Simulation summary

According to DFT-PBEsol, MgZnTe2 [P3m1] (+1.2% biaxial strain in the (0001) plane) has an effective mass of electrons of 0.12 m0. At the r2SCAN+D3(BJ) level, delta-gallium monoselenide (+1% [11-20] uniaxial strain, lateral dimensions fixed) shows an effective mass of electrons of 0.14 m0. Experimentally, unstrained GaSe (phase not stated) has an electron mass of 0.17 m_e (in the basal plane, direct-gap conduction band minimum). At the DFT-PBEsol level, KGaSe2 [I-42d] shows an effective mass of electrons of 0.26 m0. At the DFT-PBE level, witherite (barium carbonate) [Pnma] shows an effective mass of electrons of 0.95 m0. According to PBEsol+D3, In3GaSe3S [P3m1] has an effective mass of electrons of 0.07 m0. According to vdW-DF, MgZn5O6 [P3m1] (+1.6% biaxial (10-10) strain at constant perpendicular cell length) (remark: doubtful: the differences between the cells may be largely numerical noise or rounding) has an effective mass of electrons of 0.21 m0. According to vdW-DF, In2Ga3P5 [C2] has an effective mass of electrons of 0.05 m0. According to GLLB-SC, PbSnSSe [Pm] has an effective mass of electrons of 0.21 m0. According to DFT-PBEsol, Cd2Zn3S4Se [R3m] (-3.6% biaxial (0001) strain at constant perpendicular cell length) has an effective mass of electrons of 0.13 m0. According to PW91, Ga3P2As [P3m1] (+5.4% shear deformation between [1-100] and [0001]) has an effective mass of electrons of 0.18 m0. At the DFT (r2SCAN) level, Mg2HgSe2S [Cmc21] shows an effective mass of electrons of 0.22 m0. At the DFT-PBEsol level, Sr2ZrTiO6 [I4/m] (+5.4% shear deformation between [100] and [001]) shows an effective mass of electrons of 0.70 m0.